Simulation summary

According to RPBE ΔSCF on r2SCAN+rVV10 geometries, an Al atom (in C4H10AlO; bonded to O and C, and to Ni and Si of the surface) of reacted AlMe2(OiPr) (split into C4H10AlO (on Ni and Si) and CH3 (on Si)) on bare Pnma-NiSi(010) (shortest cell edge along b) (surface coverage 0.44 nm⁻²) (remark: its lab check passed, but had no case like this; the thin slab distorts; the surface is metastable, as it has a lower form; its calibration, in a metal, may not carry over; other products may be lower) has an Al 2p3/2 BE (vs. EF, one-point calibration to experiment) of 72.90 eV.

At the ωB97X-D3(BJ) level, gaseous SbMe2(NCO)⁺ (doublet, cation of: (isocyanato)dimethylantimony) shows a Sb–C interatomic distance (central atom to ligand) of 2.107 Å, a d(Sb–N) of 1.951 Å, a C–Sb–C interatomic angle of 112 °, a min ∠C-Sb-N of 101 ° and a largest carbon–antimony–nitrogen bond angle of 105 °.

At the r2SCAN+rVV10 level, a Si dangling bond (backed by three Si, a centre of the Pb family) near the interface of (110)-oriented Si with a HfO2/SiO2 stack on top (0.7 Å into the Si from interface 1, the upper (110) face of Si against SiO2, total charge 0, reaction: Si• + H2 → Si-H + H) (remark: one path at one site in one model; the same calculation in HSE06 missed its lab check) shows an initial-state energy on the reaction path, measured from the bare neutral dangling bond and isolated H2 of 0.06 eV and an E(separated products) − E(separated reactants) of 1.22 eV.

At the r2SCAN+rVV10 level, a 2-atom Ru cluster on W(110) (lowest form found, unreacted with the surface) (remark: this method missed its lab check) shows a binding energy per atom relative to isolated adatoms (positive = bound) of -0.06 eV, a binding energy of one atom to the rest of the adsorbed cluster, relative to an isolated adatom (positive if bound) of -0.13 eV, an E_form per atom (vs. bulk metal) of 0.13 eV and a binding energy per atom relative to free atoms (positive = bound) of 6.54 eV.

At the r2SCAN+rVV10//rev-vdW-DF2 level, the reaction Rh(MeCp)(chd)* + O* → Rh(MeCp)* + cyclo[CH(O)CHCH2CH2CHCH]* on Rh(211) (chd: 1,3-cyclohexadiene) (remark: this method puts whole depositions too far uphill; the slab's lower magnetic state isn't used) shows a reaction energy for separately adsorbed reactants and products of -0.85 eV.

According to CCSD(T)//ωB97X-D3(BJ), the gas-phase ligand-exchange reaction RuCl2(CO)3 + BH3 → RuHCl(CO)3 + BH2Cl (remark: not checked against measurements; its basis overbinds saddles with such heavy atoms, so the barrier is probably too low) has an enthalpy of the singlet transition state for step 2 of 2 relative to the separated reactants at 298 K of -108.9 kJ/mol.

According to r²SCAN, an H atom (neighbours Zn at 1.61 Å (which has 3 O), Zn at 1.76 Å (3 O); nearest O at 2.76 and 2.77 Å) at an O vacancy holding one H (charge +1; as H on metal; the missing O was bonded to 1 In and 3 Zn; nearest metals Zn at 1.6 Å, Zn at 2.3 Å, In at 2.3 Å, Zn at 2.9 Å and Zn at 3.6 Å) in amorphous indium zinc oxide with an atomic In:Zn ratio of 1:2 (remark: such values missed their lab check, which had only other elements; a learned potential made the glass; includes a lasting rearrangement of the glass; the sign means little, as η is near 1) has a NQCC C_Q for ²H of 0.047 MHz and a quadrupolar asymmetry of 0.98.

At the DFT-LDA level, Y-substituted rutile TiO2 (8-f.u. supercell, 2 Y_Ti, 1 oxygen vacancy) (min-energy config. found, (110) film, 0% biaxial strain, SG Imm2, ideal rutile axes, a ≤ b, monodomain, 0 K, const. strain) (remark: the same calculation in r2SCAN+rVV10 missed its lab check; for one orientation of the dopants; undoped rutile TiO2 comes out much too soft) shows a ⟨εs⟩ of 32.5, a static out-of-plane permittivity of 13.9, an εa(0) of 28.9, a static dielectric constant along b of 28.9 and a static dielectric constant along c of 39.6.